compound  space group  method  remark  result
film of Fm$\bar{3}$m HoS(100) on Fm$\bar{3}$m Cu(100), lattice match 2  -  r2SCAN+rVV10  -  interface separation energy 1.83 J m⁻²; d$_{min}$ (film–substrate) 2.63 Å; CPD -2.28 eV
Fm$\bar{3}$m Li$_{2}$S(110) on top of Cm ScAl$_{3}$N$_{4}$(010) [wurtzite (11-20)]  -  r2SCAN+rVV10 with HSE06 band edges  -  ΔE$_{v}$ (Li$_{2}$S relative to ScAl$_{3}$N$_{4}$) -0.101 eV; ΔE$_{c}$ (Li$_{2}$S relative to ScAl$_{3}$N$_{4}$) -0.816 eV
In$_{x}$Ga$_{1-x}$As (x = 0.8125)–In$_{x}$Al$_{1-x}$As (x = 0.6875) heterointerface (substrate: In$_{0.625}$Al$_{0.375}$As(001))  -  HSE06+SOC  -  ΔE$_{c}$ (In$_{0.6875}$Al$_{0.3125}$As relative to In$_{0.8125}$Ga$_{0.1875}$As) 0.390 eV; ΔE$_{v}$ (In$_{0.8125}$Ga$_{0.1875}$As relative to In$_{0.6875}$Al$_{0.3125}$As) 0.188 eV; computed E$_{g}$(In$_{0.8125}$Ga$_{0.1875}$As) 0.412 eV; computed E$_{g}$(In$_{0.6875}$Al$_{0.3125}$As) 0.990 eV
MoSi2N4 on HfS2  -  r2SCAN+rVV10 with HSE06 band edges  -  ΔE$_{c}$ (MoSi$_{2}$N$_{4}$ relative to HfS$_{2}$) 1.33 eV
film of Pm$\bar{3}$m FeCo(110) on Fd$\bar{3}$m ScNi$_{2}$(110)  -  r2SCAN+rVV10  -  interface separation energy 4.22 J m⁻²; d$_{min}$ (film–substrate) 2.18 Å; CPD 0.852 eV
film of I$\bar{4}$3d Cu$_{15}$Si$_{4}$(110) on R$\bar{3}$c PrAlO$_{3}$(10$\bar{1}$4)  -  r2SCAN+rVV10  -  d$_{min}$ (film–substrate) 1.91 Å; interfacial dipole energy 0.566 eV
CuPt-ordered Ga$_{2}$AsP  -  r2SCAN+rVV10  -  formation energy -0.5 eV/atom
film of Fm$\bar{3}$m ErAs(100) on Fm$\bar{3}$m Cu(100), lattice match 2  -  r2SCAN+rVV10  -  interface separation energy 1.86 J m⁻²; d$_{min}$ (film–substrate) 2.42 Å; CPD -0.533 eV
P42/nmc ZrO2(101) on P-3m1 SrZn2As2(0001)  -  r2SCAN+rVV10  -  interface separation energy 0.782 J m⁻²; d$_{min}$ (film–substrate) 2.01 Å; interfacial dipole energy -0.415 eV
Pnma SrGd$_{2}$O$_{4}$(001) on top of Fm$\bar{3}$m CaF$_{2}$(111)  -  r2SCAN+rVV10 with HSE06 band edges  4f levels left out  ΔE$_{v}$ (SrGd$_{2}$O$_{4}$ relative to CaF$_{2}$) 2.98 eV; ΔE$_{c}$ (SrGd$_{2}$O$_{4}$ relative to CaF$_{2}$) -1.43 eV
P2/c YTaO4(001) on Fd-3m Ca2Ta2O7(100)  -  r2SCAN+rVV10  -  d$_{min}$ (film–substrate) 2.05 Å; interfacial dipole energy 0.809 eV
P$\bar{3}$m1 SrMg$_{2}$Bi$_{2}$(0001) on top of Fm$\bar{3}$m GeTe(111)  -  r2SCAN+rVV10 with HSE06 band edges  -  ΔE$_{v}$ (SrMg$_{2}$Bi$_{2}$ relative to GeTe) 0.151 eV; ΔE$_{c}$ (SrMg$_{2}$Bi$_{2}$ relative to GeTe) 0.434 eV
film of P$\bar{3}$m1 Pr$_{2}$O$_{2}$S(01$\bar{1}$1) on P4mm BaTiO$_{3}$(100)  -  r2SCAN+rVV10  -  interface separation energy 1.72 J m⁻²; d$_{min}$ (film–substrate) 1.94 Å; interfacial dipole energy -0.853 eV
Sr$_{4}$Bi$_{2}$O  I4mm  r2SCAN+rVV10  -  formation energy -1.7 eV/atom
F-43m CuBr(110) on Fd-3m Ge(110)  -  r2SCAN+rVV10  -  interface separation energy 0.996 J m⁻²; d$_{min}$ (film–substrate) 2.28 Å; interfacial dipole energy 0.00575 eV
Sc$_{4}$Cu$_{2}$In$_{5}$  P2/m  r2SCAN  -  bulk modulus K 76 GPa
Si$_{1-x}$Ge$_{x}$ (x = 0.3125)–Si$_{1-x}$Ge$_{x}$ (x = 0.6875) heterointerface (substrate: Si$_{0.5}$Ge$_{0.5}$(001))  -  HSE06+SOC  -  ΔE$_{c}$ (Si$_{0.3125}$Ge$_{0.6875}$ relative to Si$_{0.6875}$Ge$_{0.3125}$) 0.305 eV; ΔE$_{v}$ (Si$_{0.6875}$Ge$_{0.3125}$ relative to Si$_{0.3125}$Ge$_{0.6875}$) -0.307 eV; computed E$_{g}$(Si$_{0.6875}$Ge$_{0.3125}$) 0.893 eV; computed E$_{g}$(Si$_{0.3125}$Ge$_{0.6875}$) 0.892 eV
Sr3Lu4O9  R32  r2SCAN  -  magnetic moment 0.0 μB per atom
film of F$\bar{4}$3m ZnS(100) on Pm$\bar{3}$m LaAlO$_{3}$(100), lattice match 3  -  r2SCAN+rVV10  -  interface separation energy 1.28 J m⁻²; d$_{min}$ (film–substrate) 1.90 Å; interfacial dipole energy 1.32 eV
bilayer Bi$_{4}$Te$_{3}$Se$_{3}$  -  r2SCAN+rVV10  this method failed a lab check: work of separation  separation work 0.286 J m⁻²
film of P$\bar{3}$m1 Ge$_{2}$Sb$_{2}$Te$_{5}$(0001) on P4/nmm NaMgAs(001)  -  r2SCAN+rVV10  -  interface separation energy 0.324 J m⁻²; d$_{min}$ (film–substrate) 3.12 Å; interfacial dipole energy 1.24 eV
Ca$_{3}$GaAs$_{3}$  Pnma  HSE06  -  computed energy gap 1.0 eV
I4/mmm Ca2ZnN2(110) on P63mc AlN(10-10)  -  r2SCAN+rVV10  -  interface separation energy 1.36 J m⁻²; d$_{min}$ (film–substrate) 2.12 Å; interfacial dipole energy -2.29 eV
Pnnm FeAs$_{2}$(010) on top of I$\bar{4}$2m Zr$_{3}$GeO$_{8}$(101)  -  r2SCAN+rVV10 with HSE06 band edges  -  ΔE$_{v}$ (FeAs$_{2}$ relative to Zr$_{3}$GeO$_{8}$) 2.81 eV; ΔE$_{c}$ (FeAs$_{2}$ relative to Zr$_{3}$GeO$_{8}$) -1.58 eV